First-principles data

At the DFT (r2SCAN) level, Pd$_4$Si (palladium silicide) [Cmmm, no. 65] shows a formation energy of -0.48 eV per atom.
According to AM05, intermetallic K$_2$AuBi [Cmcm, no. 63] has a volume of 35.6 Å³ per atom.
According to r2SCAN+D4+SOC, intermetallic Ag$_5$Cu [Pmmm, no. 47] has a volume of 16.1 Å³ per atom.
According to HISS, V3P [Pm-3n] has a volume of 11.9 Å³ per atom.
At the PET-OMAD-S (machine-learned potential) level, Ta2TiVSi4 [Pmm2] shows a volume of 14.7 Å³ per atom.
According to r2SCAN+D4, copper(I) tetrathiophosphate (Cu$_3$PS$_4$) [I-42m, no. 121] (remark: doubtful: it includes the strain energy of another functional's geometry) has a formation energy of -0.42 eV per atom.
At the DFT (LDA) level, intermetallic MgVFe$_4$ [F-43m, no. 216] (cell parameters taken from MgTiFe$_4$) (remark: doubtful) shows a density of states within about 0.2 eV of the Fermi level of 0.875 states/eV per atom, a spin polarisation near the Fermi level of -9.81 % and a largest spin moment on one atom of 1.850 μB.
According to DFT (LDA), Ga$_3$NAs$_2$ [P3m1, no. 156] has a volume of 18.4 Å³ per atom.